Computed values

C2H4 adsorbed on GaN(0001), with NH2 on three in four of the top Ga atoms and NH3 on the rest, coverage 0.95 per nm², intact | r2SCAN+rVV10 (remark: the slab has an unscreened polarization field) | nearest nonbonded approach of adsorbate C to surface H 2.77 Å | largest change in C-H bond length on adsorption 0.002 Å | largest change in C-C bond length on adsorption 0.001 Å